When a C atom (in C8H21N2Sn; bonded to 3 C and Sn) of the adsorbed product of the step O-H* + Sn(tBu)(NMe2)3 → O-Sn(tBu)(NMe2)2* + HNMe2 on OH-terminated α-cristobalite SiO2(101) bearing 4.9 single Si–OH groups per square nanometer (surface coverage 0.61 nm⁻²) is calculated with r2SCAN on r2SCAN+rVV10 geometries (remark: the product may have lower forms), the ground-state Bader charge of C is -0.25 e, the net Bader charge of the core-ionized carbon atom, core-hole charge included is -1.12 e and the core-hole-induced increase in the adsorbate's Bader electron count (overestimates CT) is 0.11. We ran r2SCAN on r2SCAN+rVV10 geometries on a C atom (in C5HF6O2; bonded to 3 F and C; C-F 1.34 to 1.35 Å, C-C 1.51 Å) of reacted hexafluoroacetylacetone (enol) (split into C5HF6O2 (on Hf and O) and H (on O)) on bare monoclinic HfO2(001) (coverage 0.95 per nm²) (remark: the surface is metastable, as it has a lower form; other products may be lower) and found that its ground-state Bader charge of C is 1.84 e, its net Bader charge of the core-ionized carbon atom, core-hole charge included is 0.85 e and its core-hole-induced increase in the adsorbate's Bader electron count (overestimates CT) is 0.17.